Calculated properties

Within optB88-vdW//rev-vdW-DF2, CO dissociation to C* + O* on Ni/Si-terminated NiSi(111) at 8.6 CO nm⁻² precoverage (supercell area of 1.16 nm²) (remark: the same calculation in rev-vdW-DF2 missed its lab check on clean surfaces' barriers; the layer rearranges into a higher form than its reference, and a lower one may exist; the barrier may be far too high, as the path may not begin at the reactant's lowest pose; the surface itself rearranges) is found to have an E_TS − E_IS, with the adsorbed reactant as initial state of 1.39 eV. Within DFT (r2SCAN), an O atom (bonded to 3 In and 1 Zn; 2.02 Å from the defect) at interstitial H (charge -1; as a hydroxyl; nearest metals Ga at 2.3 Å, In at 2.6 Å, In at 2.8 Å, In at 2.8 Å and Ga at 3.0 Å) in amorphous indium gallium zinc oxide with an atomic ratio of In:Ga:Zn = 3:1:2 (remark: not checked against measurements; a learned potential made the glass; it may ionize in a larger cell; metals trap two of the electrons, and in HSE06 such forms are almost never as stable as charge +1; without the cell's charged background, about 0.2 eV higher per unit of positive charge; with the core hole its sign may differ) is found to have an O 1s XPS binding energy shift (initial-state approximation) referenced to the mean of all O sites in the defect-free film of 0.24 eV and an initial-state contribution to the O 1s binding energy shift, referenced to the same atom with no defect present of 0.34 eV. Within ωB97M-V//r2SCAN+rVV10, the reaction GaCl3(PEt3)2* + 3 H* (on O) → Ga vacancy holding 3 H + GaCl3(PEt3)2(g) at a top Ga atom (originally bonded to 3 O) on clean (010)-oriented β-Ga2O3 slab (1.37 nm² supercell) (remark: not checked against measurements; a state may be metastable; crowded by its periodic images; the surface is metastable, as it has a lower form) is found to have an energy cost of releasing the etch product from the surface into the gas phase of 3.16 eV. An O atom (in CH3O3S; bonded to S, and to Sn of the surface) of the adsorbed product of the step OH* + MeSO3H → O3SMe* + H2O on hydroxylated rutile SnO2(110) with 4.7 terminal and 4.7 bridging OH per nm² (areal coverage of 0.78 per square nanometer) was studied in PBEsol ΔSCF on r2SCAN+rVV10 geometries (remark: its lab check passed, but had no case like this; the product may have lower forms), where its O 1s core-level binding energy (CLBE, from the surface's pre-adsorption vacuum level, aligned to one measured peak) equals 537.26 eV and its O 1s core-level shift with respect to the substrate line equals 1.32 eV. The band of the Si-O stretch of OH bonded to Si (mixed with the motion of the slab's own bonds; 2 modes per cell) at the reacting site after the step O-HfI3* + H2O → O-HfI2(OH)* + HI (earlier: HfI4 binds at O-H and loses I as HI) on Q³ α-cristobalite SiO2(101) surface (4.9 SiOH nm⁻²) (1.6 nm² surface cell) was studied in DFT (PBEsol) (remark: not checked against measurements; the product may have lower forms), where its per-cell infrared absorption intensity for light polarized normal to the surface equals 130 km/mol. Within DFT (PBEsol), the band of the Mo-O stretch of O bonded to C and Mo (one mode per cell) at the reacting site after the step W(CO)6 → W(CO)5* + CO* on bare Mo(110) (1.1 nm² cell) (remark: not checked against measurements; the product may have lower forms) is found to have a per-cell infrared absorption intensity for light polarized normal to the surface of 0.7 km/mol. Within TASK, As substituting for the C atom at a dangling-bond site (three Si back bonds) near the interface between SiO2 and the polar faces of 4H-SiC (1.0 Å from the SiO2/4H-SiC(000-1) C-face interface (interface 2), on the 4H-SiC side) (remark: one site in one model; shallow levels aren't counted) is found to have a stable charge state across the 4H-SiC band gap of 0.00 e. the reactant complex of the gas-phase abstraction Ni(tmeda)Cl2 + Cl → Ni(CH3N(CH3)CH2CHN(CH3)CH3)Cl2 + HCl (doublet; tmeda: tetramethylethylenediamine) was studied in r2SCAN-D4//ωB97X-D3(BJ) (remark: not checked against measurements; spin-contaminated), where its enthalpy at 298 K with respect to the infinitely separated reactants equals -145.8 kJ/mol. The reaction AsH2* + H* → AsH* + H2(g) (elimination from an adsorbed fragment; the group's H leaves with the other site's H) at two bonded surface atoms (Ge-AsH2 and Ge-H) on otherwise hydrogen-covered germanium (110) surface (1.36 nm² supercell) was studied in RPBE//r2SCAN+rVV10 (remark: not checked against measurements), where its activation energy E_a equals 1.50 eV and its effective energy barrier including the desorption step (largest climb from any state to any later state) equals 1.50 eV. The recoil ejection of ZnF from the surface of (10-10) facet of wurtzite-structure ZnO, bare before replacement of O by 2 F at 6.0 nm⁻² (outward-normal kick to the whole ZnF group incl. shared ligands, 1 Zn-O, 2 Zn-F and 1 F-Zn bonds to the surface, Zn 0.75 Å below the highest atom, 1.34 nm² cell, 0 K) was studied in DFT (r2SCAN), where its average net atomic charge (Bader) per F atom bonded to it before the recoil is applied equals -0.73 e, its average net atomic charge (Bader) per O atom bonded to it before the recoil is applied equals -1.26 e and its average net atomic charge (Bader) per Zn atom bonded to it before the recoil is applied equals 1.41 e. Within LAK on r2SCAN geometries, an In atom (bonded to 6 O; 3.14 Å from the defect) at interstitial H (charge +1; as a hydroxyl; nearest metals Ga at 2.4 Å, Ga at 2.5 Å, Zn at 2.9 Å, In at 3.1 Å and Ga at 3.2 Å) in amorphous indium gallium zinc oxide with an atomic ratio of In:Ga:Zn = 1:2:1 (remark: such values missed their lab check, which had only other elements; a learned potential made the glass) is found to have an indium-115 quadrupolar coupling C_Q of 125 MHz. Within r2SCAN+rVV10, vacancy-compensated Zn-doped Hf0.5Zr0.5O2 in the antipolar Pbca structure, 3.12% Zn on cation sites, 1.56% V_O on O sites (in-plane lattice fixed to the polar phase's (001) plane at -2% biaxial strain, most stable orientation of this phase, one Zr16Hf15ZnO63 special quasirandom structure) (remark: not checked against measurements) is found to have a calculated energy gap (counting any defect levels) of 4.1 eV. Within r2SCAN-D4//ωB97X-D3(BJ), the vapor-phase ligand metathesis of Mo(CH3)Cl3 with Al(CH3)3 giving Mo(CH3)2Cl2 and Al(CH3)2Cl (remark: not checked against measurements) is found to have an enthalpy of reaction at 298 K of -41.5 kJ/mol. Within DFT (PBEsol), polar orthorhombic (Pca21) HfO2 with Y on 12.5% of the cation sites and compensating vacancies on 3.12% of the O sites (clamped to the polar phase's (001) plane at +2% biaxial strain, in its own lowest orientation, one quasi-random Hf28Y4O62 cell) (remark: not checked against measurements) is found to have a pseudocubic short-axis length of 4.999 angstrom, an intermediate pseudocubic lattice parameter of 5.156 angstrom and a largest pseudocubic lattice parameter of 5.344 angstrom. Within DFT (r2SCAN), S_Ru at the RuAl(110)/α-quartz SiO2(0001) coincidence interface with O-terminated SiO2 (substitutional solute on the Ru sublattice at 0.2 Å from the interfacial plane, 1.26 nm² per solute, 10:6 supercell matching, rotation 0°, in-plane strain in SiO2 of 1.1% and -1%) (remark: not checked against measurements; an idealized interface, with no sites tried inside the SiO2; the partner has distorted; may not be fully relaxed; the host has moments that may be an artifact; the interface was relaxed in a higher electronic state; the solute relaxes over 1 Å off that site) is found to have an energy of the segregated solute minus that of the solute on a substitutional site in bulk RuAl of -3.76 eV. Within r2SCAN with semicore states, an O atom (bonded to 1 In, 3 Ga and 1 Zn at 1.95 to 2.34 Å) in amorphous indium gallium zinc oxide with an atomic ratio of In:Ga:Zn = 2:3:1 (no defects, quench #3) (remark: such values missed their lab check; a learned potential made the glass) is found to have a ¹⁷O QCC (C_Q) of 2.30 MHz. An O atom (bonded to 2 Ga and 1 Zn; 3.49 Å from the defect) at an O vacancy holding one H (charge -1; as H on metal; the missing O was bonded to 1 Ga and 3 Zn; nearest metals Zn at 1.6 Å, Zn at 2.2 Å, Zn at 2.2 Å, Ga at 2.3 Å and Zn at 3.3 Å) in amorphous ternary oxide containing gallium and zinc in a mole ratio of 1 to 5 was studied in DFT (r2SCAN) (remark: such values missed their lab check; a learned potential made the glass; it may ionize in a larger cell; metals trap two of the electrons, and in HSE06 such forms are almost never as stable as charge +1), where its ¹⁷O QCC (C_Q) equals 4.62 MHz and its electric field gradient asymmetry parameter equals 0.17. Within r2SCAN+rVV10, one H2 molecule in a-CaMgSi2O6 (at one cell's bottleneck, in a ring of 2 Mg, 3 Si and 5 O atoms, centred 2.01 Å from the nearest atom of the undisturbed glass, closest contact H to O 2.16 Å) (remark: not checked against measurements; a learned potential made the glass; one of the path's saddles is unconfirmed, so the barrier may be too low) is found to have an activation energy for permeation, from the gas phase to the top of the easiest path through the glass of 0.78 eV, a percolation barrier for diffusion through the glass, measured from the deepest site of 0.86 eV and a zero-point contribution to the permeation barrier of 0.13 eV. The reaction Si-H + HBr → Si-Br + H2 of one molecule with one Si-H bond in a-SiC:H with 42 at.% H (modeled as Si40C44H60) (local environment of one 1.49 Å bond selected for an energetically low transition state: target Si linked to 1 H and 3 C, outgoing H to 1 Si) was studied in r2SCAN on r2SCAN+rVV10 geometries (remark: not checked against measurements; the glass is a bond-switching model), where its energy of the pre-reaction complex relative to the gas-phase molecule and the bare glass equals 0.32 eV. Within DFT-LDA, polar orthorhombic ZrO2 (space group Pca2_1) with 9.38% of the cations replaced by Sc and 9.38% by V (zero stress, single Zr26Sc3V3O64 SQS, lowest-energy unconstrained switching path found, 32 f.u. reversed) (remark: not checked against measurements) is found to have a polarization switching barrier of 9.0 meV per formula unit. a Si vacancy near the pseudomorphic Si/Si0.75Ge0.25(001) interface (7.4 Å on the Si side of interface 1, site bonded to 4 Si atoms) was studied in TASK (remark: one site in one model; the same calculation in HSE06 missed its lab check), where its thermodynamic charge-state transition energy (0/-1) from the valence band top of Si0.75Ge0.25 equals 0.44 eV and its thermodynamic charge-state transition energy (-1/-2) from the valence band top of Si0.75Ge0.25 equals 0.60 eV. Within optB86b-vdW, a bilayer of GaSe-type Ga2SSe (S-Ga-Ga-Se from the bottom) on PtSe2 sliding from AbC AccA to AbC BaaB stacking (site order bottom to top, uppercase = anion, coherently strained layers) (remark: not checked against measurements; sensitive to the choice of valence shells) is found to have an interlayer binding energy (in AbC BaaB stacking) of 20.07 meV/Å², an interlayer sliding barrier for sliding away from AbC BaaB stacking of 20.12 meV per unit cell, a sliding barrier per area (out of AbC BaaB stacking) of 1.700 meV/Å², a sliding energy barrier per cell from AbC AccA stacking of 16.39 meV per unit cell and a peak interlayer shear stress (out of AbC BaaB stacking) of 388 MPa. A defect pair of Mg substituting for Hf and Ti substituting for Hf in monoclinic HfO2 (P21/c) (spin state with total moment 1 μB for defect charge -1 and 0 μB for defect charge -2) was studied in hybrid DFT (HSE06) (remark: one charge is never the lowest (negative U)), where its ΔQ (-1/-2) equals 3.18 amu^½ Å and its maximum atomic displacement between charge states -1 and -2 equals 0.16 angstrom. Within r2SCAN on HSE06 geometries, Re substituting for Al in 2H-AlN (charge state -1, total spin 5/2, approximate point group C3v) is found to have a summed spin population Σρ(Al) of 0.50 electrons, a summed spin population Σρ(N) of 1.14 electrons and a summed spin population Σρ(Re) of 3.36 electrons. the reaction Ir(hfac)(CO)2* + O* → Ir(CF3C(O)CC(CF3)O)(CO)2* + OH* on Ir(100) (hfac: hexafluoroacetylacetonate) was studied in optB88-vdW//rev-vdW-DF2 (remark: this method puts whole depositions too far uphill), where its reaction energy relative to isolated adsorbed species, without coadsorbate interactions equals -0.37 eV. Within DFT (r2SCAN), chlorine interstitial defect in amorphous In-Ga-Zn oxide of metal composition In:Ga:Zn = 2:1:2 (charge -1, as a chloride ion, with Cl bonded to Zn at 2.36 Å, In at 2.58 Å, In at 2.83 Å) (remark: a learned potential made the glass) is found to have a highest defect-mode frequency in the harmonic, fixed-host approximation of 270 cm-1 and a Bader partial charge on that chlorine of -0.66 e. Within DFT (PBEsol), O diffusion along the coincidence interface of Mo(110) with Si-terminated 3C-SiC(111) (6:5 coincidence cell, rotation angle 19.5°, SiC strained by 2.3% and 0.2%) (remark: the same calculation in r2SCAN missed its lab check; an idealized interface) is found to have a segregation energy, E_seg, with respect to the most stable bulk site in Mo (negative for attraction) of -2.04 eV. Within DFT (PBEsol), the band of the C-C stretch of CH3 bonded to C (one mode per cell) at the reacting site before the step O-H* + O-ZnEt* → (O)2Zn* + C2H6 (earlier: ZnEt2 binds at O-H and loses Et as C2H6) on amorphous InGaZnO4 with 6.9 OH/nm² (1.2 nm² surface cell) (remark: not checked against measurements; one small patch, and a learned potential made the glass) is found to have a per-cell infrared absorption intensity for light polarized normal to the surface of 0.0 km/mol. One N2 molecule in a-Y2Si2O7 (at one cell's bottleneck, in a ring of 2 Y, 3 Si and 5 O atoms, centred 1.1 Å from the nearest atom of the undisturbed glass, closest contact N to O 2.23 Å) was studied in r2SCAN on r2SCAN+rVV10 geometries (remark: not checked against measurements; a learned potential made the glass; bonds of the glass change; a lower path may be missing), where its activation energy for permeation, from the gas phase to the top of the easiest path through the glass equals 3.76 eV and its percolation barrier for diffusion through the glass, measured from the deepest site equals 2.93 eV. The reaction P2(g) → P2* (adsorption of a growth species) on clean GaAs(111)B(2×2) slab (1.66 nm² supercell) was studied in r2SCAN+rVV10 (remark: not checked against measurements; a bond of the slab itself opens), where its reaction energy for adsorption (negative if exothermic) equals -0.94 eV. Within DFT (r2SCAN), interstitial Co diffusion in rock-salt MgO (path: the lowest for long-range travel, charge +1) (remark: a rival form or path lies close; the supercell may bias an open shell's anisotropy; not checked against measurements) is found to have a migration barrier at a hydrostatic volumetric strain of -1.5% of 0.307 eV, a migration barrier at a hydrostatic volumetric strain of +1.5% of 0.285 eV, an E_m at -2% biaxial (001) in-plane strain, most favourable orientation of 0.198 eV, an E_m at +2% biaxial (001) in-plane strain, most favourable orientation of 0.051 eV, a migration energy at -1% strain under uniaxial stress along [110], most favorable orientation of 0.226 eV and a migration energy at +1% strain under uniaxial stress along [110], most favorable orientation of 0.163 eV. Within binary-encounter-Bethe (BEB) theory on Hartree-Fock orbitals with an ωB97M-V threshold, gaseous NbCl5(PMe3) (name: pentachloro(trimethylphosphine)niobium) (remark: not checked against measurements) is found to have a total cross section for ionization by electron impact at 10 eV of 0.0660 Å², a total cross section for ionization by electron impact at 12 eV of 0.460 Å², a total cross section for ionization by electron impact at 15 eV of 3.16 Å², a total cross section for ionization by electron impact at 20 eV of 10.4 Å², a total cross section for ionization by electron impact at 30 eV of 20.4 Å² and a total cross section for ionization by electron impact at 50 eV of 28.6 Å².